Computed values

| Formula | System | Method | Remark | Result |
|---|---|---|---|---|
| wurtzite AlN carrying Si on the cation sublattice at 8.33% site occupancy and C on the anion sublattice at 8.33% site occupancy | unstressed single-domain crystal, disorder represented by a single Al44Si4C4N44 quasirandom cell | LDA | not checked against measurements | elastic constant C11 399 GPa; elastic constant C12 142 GPa; elastic constant C13 111 GPa; elastic constant C33 369 GPa; elastic constant C44 117 GPa |
| AlN (wurtzite), Lu content 33.3% of cation sites | (0001) film, biaxial strain ε = +2%, one Al32Lu16N48 quasirandom cell, no domain walls | r2SCAN | not checked against measurements | elastic constant C11 265 GPa; elastic constant C12 122 GPa; elastic constant C13 120 GPa; elastic constant C33 198 GPa; elastic constant C44 102 GPa |
| La–Si co-doped polar o-phase HfO2 (Pca2_1) with La on 6.25% and Si on 3.12% of cation sites, compensated by vacancies on 1.56% of O sites | stress-free, one Hf29La2SiO63 SQS, monodomain, 1 = long axis, 3 = polarization direction with fluorite as the nonpolar reference | r2SCAN+rVV10 | not checked against measurements; a more distorted form of the stress-free polar phase is lower | elastic constant C11 341 GPa; elastic constant C22 380 GPa; elastic constant C33 379 GPa; elastic constant C23 135 GPa; elastic constant C13 120 GPa; elastic constant C12 141 GPa |
| vacancy-compensated Tm-doped Pca2₁ Hf0.5Zr0.5O2, Tm on 18.8% of cation sites and vacancies on 4.69% of O sites | stress-free, one Hf13Zr13Tm6O61 SQS, monodomain, 1 = long axis, 3 = polarization direction with fluorite as the nonpolar reference | LDA | not checked against measurements; the polar phase is strongly distorted | elastic constant C11 349 GPa; elastic constant C22 399 GPa; elastic constant C33 399 GPa; elastic constant C23 145 GPa; elastic constant C13 133 GPa; elastic constant C12 148 GPa |